DFT results

* the aqueous equilibrium [MoO2(C6H5O2)(OH)(H2O)] + C6H6O2 ⇌ [MoO2(C6H5O2)2] + 2 H2O, ligand, in any protonation state: catecholate: PBE0-D3(BJ)/SMD//B3LYP-D4 with 12 explicit outer waters (remark: not checked against measurements, and ωB97M-V/SMD's mean absolute error on binding constants is 1.8 log units) log10 equilibrium constant (25 °C) 0.5
* ZnInGaO4 (space group R3m), H on O's site, on the 3a site with 1 Ga + 3 Zn neighbours at a mean 1.98 Å: r2SCAN nearest-neighbour distance d_NN of H (neighbour: Zn), charge +1 1.89 Å, displacement of H from the lattice site in charge state +1 0.38 Å
* NH3 adsorbed on amorphous SiO2 with 4.1 F per nm², coverage 0.69 per nm², intact: rev-vdW-DF2//r²SCAN+rVV10 (remark: not checked against measurements; one small patch, and a learned potential made the glass; the surface is metastable, as it has a lower form) electronic adsorption energy ΔE_ads, exothermic negative -0.55 eV
* amorphous indium gallium oxide (1:5 In:Ga) with one O replaced by Cl, O site, pre-defect bonds to Ga of 1.83/1.95/1.95 Å, E_F = E_C, vs. ½Cl2 and ½O2: r2SCAN (remark: a learned potential made the glass; not checked against measurements; one site in one model) E_form, charge state +1 1.88 eV
* 4H-SiC (space group P63mc, #186), Ag dopant on a Si site, energetically preferred configuration in each charge state: DD-r²SCAN (remark: not checked against measurements) minimum eigenvalue of the elastic dipole tensor P(q = +1), electron chemical potential at the VBM (positive for a defect that expands the host) 8.2 eV, middle eigenvalue of the elastic dipole tensor, charge state +1, E_F at the valence band maximum (positive for lattice expansion) 12.3 eV, maximum eigenvalue of the elastic dipole tensor P_ij for q = +1 and E_F = E_VBM (positive = expansive) 15.7 eV
* monoclinic MoO2: rev-vdW-DF2 ω_max (no LO–TO splitting) 746 1/cm, phonon zero-point energy 0.073 eV per atom, molar vibrational entropy at 298 K (per mole of formula units) 46.5 J/(mol K)
* rutile GeO2 (space group P42/mnm, #136), W dopant on a Ge site, energetically preferred configuration in each charge state: HSE06 (remark: not checked against measurements) E(2+/+) - E_VBM 1.51 eV, pressure coefficient of the energy separation from the VBM up to the (+2/+1) level -8 meV/GPa, d[E_C − ε(+2/+1)]/dP 61 meV/GPa
* initially bare Si0.5Ge0.5(100), with buckled dimers (p(2×2)), after adsorbing 6.5 HF per nm², removal of one surface atom as GeH2(g), 1.23 nm^2 surface supercell: rev-vdW-DF2//r²SCAN+rVV10 (remark: not checked against measurements; a rebuilt layer, which a real surface needn't reach; an upper bound; one random arrangement of the alloy) removal energy at the easiest site found, with any ligands taken from the surface 2.56 eV
* amorphous In-Ga-Zn oxide (In:Ga:Zn = 2:1:1), O atom (bonded to 3 In and 1 Zn; 2.39 Å from the defect) at an O vacancy (charge +2; the missing O was bonded to 3 In and 1 Zn; nearest metals In at 2.2 Å, In at 2.6 Å, Zn at 2.7 Å, In at 2.7 Å and In at 3.3 Å): LAK on r²SCAN geometries (remark: such values missed their lab check; a learned potential made the glass; includes a lasting rearrangement of the glass) ¹⁷O quadrupole coupling C_Q (eQV_zz/h) -3.40 MHz
* a single Cu adatom at an A step (with a square microfacet), with Ge in every second site of its edge, of Cu(111): PBEsol (remark: the same calculation in r2SCAN+rVV10 missed its lab check on barriers; the added element's arrangement is assumed) energy barrier for adatom hops across the upper terrace 0.086 eV, energy barrier for hops parallel to the step, at its lower edge 0.354 eV, downhill hopping barrier across the step, from the upper edge 0.404 eV, saddle-point energy for hopping down the step relative to the terrace-diffusion saddle point 0.505 eV, step-descent barrier by exchange, from the upper step edge 0.140 eV, ESB for descent by exchange (descent transition state relative to terrace transition state) 0.240 eV
* free-standing (100) slab of polar orthorhombic (Pca21) ZrO2 with 8 cation layers, P ∥ c, 2 × (O → 2 F) per face, 26 Å² cell: r²SCAN+rVV10 (remark: not checked against measurements) layer-averaged cation Bader charge (cation layer 1 from the surface, mean of top and bottom) 2.77 e, layer-averaged cation Bader charge (cation layer 2 from the surface, mean of top and bottom) 2.68 e, layer-averaged cation Bader charge (cation layer 3 from the surface, mean of top and bottom) 2.68 e, layer-averaged cation Bader charge (cation layer 4 from the surface, mean of top and bottom) 2.68 e
* H-covered Si(111), reaction SiHCl(g) + H* → SiH2Cl* (insertion in a surface bond) at a surface Si atom, 1.15 nm² cell: RPBE//r²SCAN+rVV10 (remark: not checked against measurements) binding energy of the reactant to the surface (negative if bound) -0.13 eV, E_rxn of the product vs. separated reactants -1.82 eV